compound; space group; functional; result
CrGaCuO4; C2/c, monoclinic; r²SCAN+U; "energy gain ΔE of the spin-spiral (SS) state vs. the lowest collinear state 0.0 meV per magnetic atom; turn angle per unit length of the magnetic spiral 0 ° per nm; spin-spiral turn angle between the closest neighbors that turn, measured from collinear alignment 0.00 degrees; share of the cost of twisting the spins removed by exchange frustration 55 %"
CoFe6Ge; R-3m, rhombohedral; r²SCAN; "energy gain ΔE of the spin-spiral (SS) state vs. the lowest collinear state 0.0 meV per magnetic atom; share of the cost of twisting the spins removed by exchange frustration 20 %; spin-spiral turn angle between the closest neighbors that turn, measured from collinear alignment 0.00 degrees; turn angle per unit length of the magnetic spiral 0 ° per nm"
GaFe; P4/mmm, tetragonal; r²SCAN; "energy gain ΔE of the spin-spiral (SS) state vs. the lowest collinear state 0.0 meV per magnetic atom; turn angle per unit length of the magnetic spiral 0 ° per nm; spin-spiral turn angle between the closest neighbors that turn, measured from collinear alignment 0.00 degrees; share of the cost of twisting the spins removed by exchange frustration 55 %"
Cu3ScO6; Cmmm; r²SCAN+U; "energy gain ΔE of the spin-spiral (SS) state vs. the lowest collinear state 0.0 meV per magnetic atom; share of the cost of twisting the spins removed by exchange frustration 85 %; spin-spiral turn angle between the closest neighbors that turn, measured from collinear alignment 0.00 degrees; turn angle per unit length of the magnetic spiral 0 ° per nm"
ZnMnCaP2; P3m1, trigonal; r²SCAN; "energy gain ΔE of the spin-spiral (SS) state vs. the lowest collinear state 17.3 meV per magnetic atom; turn angle per unit length of the magnetic spiral 596 ° per nm; spin-spiral period 6 Å; spin-spiral turn angle between the closest neighbors that turn, measured from collinear alignment 60 degrees"
MnNaP; R-3m, rhombohedral; r²SCAN; energy gain ΔE of the spin-spiral (SS) state vs. the lowest collinear state 0.3 meV per magnetic atom
Fe3GaAl; R-3m; r²SCAN; "energy gain ΔE of the spin-spiral (SS) state vs. the lowest collinear state 0.0 meV per magnetic atom; spin-spiral turn angle between the closest neighbors that turn, measured from collinear alignment 0.00 degrees; turn angle per unit length of the magnetic spiral 0 ° per nm"
CoRu4Rh3; P-6m2; r²SCAN; "energy gain ΔE of the spin-spiral (SS) state vs. the lowest collinear state 0.0 meV per magnetic atom; turn angle per unit length of the magnetic spiral 0 ° per nm; spin-spiral turn angle between the closest neighbors that turn, measured from collinear alignment 0.00 degrees"